Calculated properties

| Crystal | Case | Theory | Remark | Result |
|---|---|---|---|---|
| bare TiN(100) | (benzene)(1,3-cyclohexadiene)ruthenium adsorbed on a full inhibitor layer of butanethiol (bound by BuSH → C4H9S* + ½ H2; 5.6 per nm²), less one molecule per cell,, 1.78 nm² cell | r2SCAN+rVV10 | the reference layer relaxed to a lower form | shortest distance from the molecule's H to an inhibitor's H 2.19 Å; height of the precursor's Ru above the undisturbed layer's top heavy atom 2.5 Å; net Bader charge of the adsorbed molecule 0.01 e |
| bare Cu(111) | tetrakis(tert-butoxo)hafnium adsorbed on a full inhibitor layer of ethanol (bound by EtOH → C2H5O* + ½ H2; 4.7 per nm²), 1.48 nm² cell | r2SCAN+rVV10 | the inhibitors move aside, over an unknown barrier | shortest distance from the molecule's H to an inhibitor's H 2.18 Å; height of the precursor's Hf above the undisturbed layer's top heavy atom 3.3 Å; net Bader charge of the adsorbed molecule -0.01 e |
| bare Ru(0001) surface | (cyclopentadienyl)tris(dimethylamido)hafnium adsorbed on a full inhibitor layer of isopropanol (bound by iPrOH → C3H7O* + ½ H2; 3.8 per nm²), cell footprint 1.57 nm² | r2SCAN+rVV10 | - | shortest distance from the molecule's H to an inhibitor's H 2.21 Å; height of the precursor's Hf above the undisturbed layer's top heavy atom 3.8 Å; net Bader charge of the adsorbed molecule 0.00 e |
| bare W(110) surface | bis(ethylcyclopentadienyl)ruthenium adsorbed on a full inhibitor layer of acetylacetone (enol) (bound by Hacac → C5H7O2* + ½ H2; 2.7 per nm²), cell footprint 1.48 nm² | r2SCAN+rVV10 | - | shortest distance from the molecule's H to an inhibitor's H 2.04 Å; height of the precursor's Ru above the undisturbed layer's top heavy atom 3.1 Å; net Bader charge of the adsorbed molecule 0.01 e |
| amorphous Al2O3 with 7.2 OH per nm² | Mo(C6H6)2 adsorbed on a full inhibitor layer of aniline (bound by aniline + OH* → C6H6N* + H2O; 4.5 per nm²), less one molecule per cell,, 1.11 nm² cell | r2SCAN+rVV10 | one patch of a glass that a learned potential made; the slab has a lower form | shortest distance from the molecule's H to an inhibitor's H 2.37 Å; height of the precursor's Mo above the undisturbed layer's top heavy atom 2.4 Å; net Bader charge of the adsorbed molecule 0.00 e |
| a-SiO2 (4.1 OH/nm²) | methoxo(methyl)bis(methylcyclopentadienyl)hafnium adsorbed on a full inhibitor layer of butylphosphonic acid (bound by BuPO3H2 + OH* → PC4H10O3* + H2O; 3.4 per nm²), cell footprint 1.45 nm² | r2SCAN+rVV10 | one patch of a glass that a learned potential made; the slab has a lower form | shortest distance from the molecule's H to an inhibitor's H 2.13 Å; height of the precursor's Hf above the undisturbed layer's top heavy atom 0.5 Å; net Bader charge of the adsorbed molecule 0.01 e |
| bare Co(0001) | bis(ethylcyclopentadienyl)ruthenium adsorbed on a full inhibitor layer of 3-hexyne (bound by hexyne → C6H9* + ½ H2; 3.4 per nm²), less one molecule per cell,, 1.47 nm² cell | r2SCAN+rVV10 | - | shortest distance from the molecule's H to an inhibitor's H 2.00 Å; height of the precursor's Ru above the undisturbed layer's top heavy atom 2.3 Å; net Bader charge of the adsorbed molecule -0.01 e |
| hydroxylated m-ZrO2(-111) with 4.5 bridging OH/nm² | tricarbonyl(trimethylenemethane)ruthenium adsorbed on a full inhibitor layer of acetylacetone (enol) (bound by Hacac + OH* → C5H7O2* + H2O; 3.0 per nm²), less one molecule per cell,, cell footprint 1.33 nm² | r2SCAN+rVV10 | the reference layer relaxed to a lower form | shortest distance from the molecule's H to an inhibitor's H 2.16 Å; height of the precursor's Ru above the undisturbed layer's top heavy atom 1.5 Å; net Bader charge of the adsorbed molecule -0.03 e |
| a-HfO2 (6.7 OH/nm²) | methoxo(methyl)bis(methylcyclopentadienyl)hafnium adsorbed on a full inhibitor layer of (dimethylamino)trimethylsilane (bound by SiMe3(NMe2) + H* → SiC3H9* + C2H7N; 2.5 per nm²), cell footprint 1.19 nm² | r2SCAN+rVV10 | one patch of a glass that a learned potential made | shortest distance from the molecule's H to an inhibitor's H 2.19 Å; height of the precursor's Hf above the undisturbed layer's top heavy atom 0.7 Å; net Bader charge of the adsorbed molecule 0.01 e |
| amorphous Si3N4 with 4.3 NH2 and 4.3 NH per nm² | (cyclopentadienyl)tris(dimethylamido)hafnium adsorbed on a full inhibitor layer of benzotriazole (bound by benzotriazole + NH2* → C6H4N3* + NH3; 3.4 per nm²), 1.16 nm² cell | r2SCAN+rVV10 | one patch of a glass that a learned potential made; the slab has a lower form | shortest distance from the molecule's H to an inhibitor's H 2.21 Å; height of the precursor's Hf above the undisturbed layer's top heavy atom 2.4 Å; net Bader charge of the adsorbed molecule 0.00 e |
| bare Mo(110) | tricarbonyl(cycloheptatriene)molybdenum adsorbed on a full inhibitor layer of trimethoxy(propyl)silane (bound by Si(nPr)(OMe)3 → SiC5H13O2* + CH2O* + ½ H2; 2.0 per nm²), 1.54 nm² cell | r2SCAN+rVV10 | it binds more strongly between the inhibitors | shortest distance from the molecule's H to an inhibitor's H 2.08 Å; height of the precursor's Mo above the undisturbed layer's top heavy atom 1.6 Å; net Bader charge of the adsorbed molecule -0.03 e |
| disordered RuO2 on Ru(0001) with an OH density of 3.8 nm⁻² (ruthenium native-oxide model) | tetrakis(dimethylamido)hafnium adsorbed on a full inhibitor layer of (dimethylamino)trimethylsilane (bound by SiMe3(NMe2) + H* → SiC3H9* + C2H7N; 2.5 per nm²), less one molecule per cell,, cell footprint 1.57 nm² | r2SCAN+rVV10 | one patch of a glass that a learned potential made | shortest distance from the molecule's H to an inhibitor's H 2.18 Å; height of the precursor's Hf above the undisturbed layer's top heavy atom 1.5 Å; net Bader charge of the adsorbed molecule 0.36 e |